{"formula": "tetragonal CrN", "sg": "I4/mmm, No. 139", "xc": "revPBE", "density of states within about 0.4 eV of the Fermi energy [states/eV per atom]": 0.462, "largest on-site spin moment [μB]": 2.431, "expt.": "CrN (phase not stated): ordered moment = 2.36 μB (for Cr, 4.2 K, low-temperature distorted phase, neutron diffraction)"}
{"formula": "Mo3ReS8", "sg": "Pmm2", "case": "-1% uniaxial strain along [100]", "xc": "optB88-vdW", "density of states within about 0.4 eV of the Fermi energy [states/eV per atom]": 0.232}
{"formula": "WMo3Si8", "sg": "C2/m", "case": "+1.6% biaxial strain in the (001) plane, other dimensions held", "xc": "r²SCAN", "density of states within about 0.4 eV of the Fermi energy [states/eV per atom]": 0.105, "E(ε) − E(0) [meV per atom]": 11.65, "mean biaxial stress (tension positive) [GPa]": 8.546}
{"formula": "orthorhombic W2C", "xc": "PW91", "density of states within about 0.4 eV of the Fermi energy [states/eV per atom]": 0.495}
{"formula": "trigonal Hf3Mo2CrN6", "sg": "P3m1, No. 156", "case": "uniaxially strained by -2% along [11-20]", "xc": "GGA-PBEsol", "remark": "not the ground state", "density of states within about 0.4 eV of the Fermi energy [states/eV per atom]": 0.420, "spin polarization near the Fermi level [%]": 6.33, "largest on-site spin moment [μB]": 1.510, "E(ε) − E(0) [meV per atom]": 5.025, "uniaxial stress (+ tensile, − compressive) [GPa]": -7.233}
{"formula": "orthorhombic CuInSnO4", "sg": "Pmc21, No. 26", "xc": "TPSS", "density of states within about 0.4 eV of the Fermi energy [states/eV per atom]": 0.194}
{"formula": "NbGeC2", "sg": "P3m1", "xc": "LDA", "density of states within about 0.4 eV of the Fermi energy [states/eV per atom]": 0.226}
{"formula": "MoC", "sg": "P3m1", "xc": "GGA-PBE", "density of states within about 0.4 eV of the Fermi energy [states/eV per atom]": 0.440}
{"formula": "TaTe2", "sg": "P63mc", "xc": "r2SCAN+rVV10", "density of states within about 0.4 eV of the Fermi energy [states/eV per atom]": 0.653}
{"formula": "rhombohedral SbB5N6", "sg": "R32, No. 155", "case": "keeping the AlB5N6 lattice", "xc": "PBE+D3(BJ)", "remark": "doubtful", "density of states within about 0.4 eV of the Fermi energy [states/eV per atom]": 0.377}
{"formula": "hexagonal TaNbN2", "sg": "P-6, No. 174", "case": "(0001) plane strained biaxially by -3%", "xc": "GGA-PBEsol", "density of states within about 0.4 eV of the Fermi energy [states/eV per atom]": 0.126, "E(ε) − E(0) [meV per atom]": 44.51, "mean biaxial stress (tension positive) [GPa]": -21.64}
{"formula": "orthorhombic Zn2Pd3", "sg": "Cmcm, No. 63", "case": "keeping the Ti2Pd3 lattice", "xc": "r²SCAN", "density of states within about 0.4 eV of the Fermi energy [states/eV per atom]": 0.379}
{"formula": "orthorhombic CrFeRh2", "sg": "Pmmm, No. 47", "xc": "rVV10", "remark": "doubtful", "density of states within about 0.4 eV of the Fermi energy [states/eV per atom]": 1.081, "spin polarization near the Fermi level [%]": -10.21, "largest on-site spin moment [μB]": 2.493}
{"formula": "B2 MnPd", "sg": "Pm-3m", "xc": "r²SCAN", "density of states within about 0.4 eV of the Fermi energy [states/eV per atom]": 0.483, "largest on-site spin moment [μB]": 4.180, "expt.": "MnPd (P4/mmm): ordered moment = 4.4 μB (for Mn, neutron diffraction)"}
{"formula": "trigonal CuCd3Zn2O6", "sg": "P3m1, No. 156", "xc": "LDA", "density of states within about 0.4 eV of the Fermi energy [states/eV per atom]": 0.288, "largest on-site spin moment [μB]": 0.000}
{"formula": "NiO", "case": "2D form, keeping the SnO lattice", "xc": "LDA+U", "density of states within about 0.4 eV of the Fermi energy [states/eV per atom]": 0.481, "spin polarization near the Fermi level [%]": -49.87, "largest on-site spin moment [μB]": 1.257}